Computed values

Formula; Symmetry; System; Theory; Remark; Maximum zone-center phonon frequency (no LO-TO splitting) [cm^-1]
NaClF6; R-3; -; vdW-DF3-opt1; without LO-TO splitting; 570
InAl2P2N; I-4m2; -; PET-OMat-S (machine-learned potential); without LO-TO splitting; 472
W2OF8; C2/m; +3.6% biaxial strain in the (001) plane; rVV10; without LO-TO splitting; 807
Ga5PAsSb3; R3m; +1.6% biaxial strain in the (10-10) plane, other dimensions held; r²SCAN; without LO-TO splitting; 331